DFT results

- Cd₇GdSbSe₈Te₇Zn₈ (space group #160): r²SCAN+rVV10 shear modulus 17 GPa, Young's modulus 45 GPa
- B₃FN₂O (space group #9): r²SCAN+rVV10 shear modulus 31 GPa, Young's modulus 78 GPa
- Mg₁₂O₁₈TiV₅ (space group #12): r²SCAN+U shear modulus 124 GPa, Young's modulus 299 GPa
- Mo₇S₁₃ (space group #51): r²SCAN+D4 shear modulus 28 GPa, Young's modulus 68 GPa
- Al2O3 (space group P63/mmc): r2SCAN shear modulus 125 GPa, Young's modulus 319 GPa [measured: Al2O3 (phase not stated): shear modulus 148.14 GPa, Young's modulus 370 GPa (>99.8% purity)]
- MoTeO6 (space group C2/c): r²SCAN+U shear modulus 94 GPa, Young's modulus 202 GPa
- AlCo₄N₅ (space group #82): r2SCAN shear modulus 52 GPa, Young's modulus 139 GPa
- O₁₁Ti₆ (space group #12): r2SCAN shear modulus 59 GPa, Young's modulus 157 GPa
- AuBGe₇Ni₁₆Pt₁₅Si₂₄ (space group #1): r2SCAN shear modulus 75 GPa, Young's modulus 197 GPa
- NiPt₃ (space group #166): r2SCAN shear modulus 77 GPa, Young's modulus 208 GPa
- GdIn7TeSe19 (space group P1): r²SCAN+rVV10 shear modulus 9 GPa, Young's modulus 24 GPa
- tetragonal tungsten bronze K₃O₁₅W₅: r2SCAN shear modulus 124 GPa, Young's modulus 311 GPa
- ScB2C (space group Pbam): r2SCAN shear modulus 164 GPa, Young's modulus 386 GPa
- Bi₂Cl₂MoO₅ (space group #13): r²SCAN+rVV10 shear modulus 27 GPa, Young's modulus 67 GPa
- Sc2Hf6Ga3C4Br (space group P-6m2): r2SCAN shear modulus 98 GPa, Young's modulus 237 GPa
- Ca₆Ge₅Ni (space group #11): PBEsol shear modulus 30 GPa, Young's modulus 75 GPa
- Ag₄Ba₄Cs (space group #59): r²SCAN+rVV10 shear modulus 6 GPa, Young's modulus 15 GPa
- barium chromate (space group #62): r²SCAN+U shear modulus 13 GPa, Young's modulus 36 GPa
- Bi₂S₄Si (space group #68): r²SCAN+rVV10 shear modulus 16 GPa, Young's modulus 43 GPa
- Ni2GeAs (space group P-6m2): r2SCAN shear modulus 57 GPa, Young's modulus 153 GPa
- O₇TaTiV (space group #198): r2SCAN shear modulus 35 GPa, Young's modulus 88 GPa
- EuSb11As12Te35I (space group Cm): r²SCAN+rVV10 shear modulus 15 GPa, Young's modulus 38 GPa
- MoPd₂ (space group #71): r2SCAN shear modulus 105 GPa, Young's modulus 274 GPa
- Mo2ReAsTe3 (space group P-1): r2SCAN shear modulus 20 GPa, Young's modulus 52 GPa